compound & symmetry & theory & remark & computed energy band gap [eV] \\
\hline
KBa$_4$Np$_3$O$_{12}$ & Im-3m & HSE06 & - & 3.15 \\
Zn$_2$PdCl$_8$ & C2/m & HSE06 & - & 2.07 \\
Ag3Zn4Al2 & C2/m & r2SCAN & - & 0.00 \\
Mg$_8$In$_3$Ga$_2$ & Cmmm & r2SCAN & - & 0.00 \\
Ta$_8$Nb$_5$ & P-1 & r2SCAN & - & 0.00 \\
C17H16O4 & P1 & HSE06 & - & 3.98 \\
KSrTbWO$_6$ & F-43m & HSE06 & 4f levels left out & 3.95 \\
Ce$_2$Ac$_2$O$_7$ & Fd-3m & HSE06 & - & 4.06 \\
LiCu$_2$PSe$_4$ & I-42m & HSE06 & - & 1.89 \\
Ti$_2$Ni$_3$Sn$_2$ & R3m & HSE06 & - & 0.00 \\
ZrTiN2 & P4/mmm & HSE06 & - & 0.00 \\
Na$_2$HfBr$_6$ & P-31m & HSE06 & - & 4.41 \\
WMoO6 & Amm2 & HSE06 & - & 2.74 \\
La$_2$GeS$_5$ & Pbam & HSE06 & - & 0.00 \\
Tl2PoBr6 & P21/c & r²SCAN+rVV10 & - & 2.66 \\
ordered YAs$_{0.5}$P$_{0.5}$ & R-3m & HSE06 & - & 0.00 \\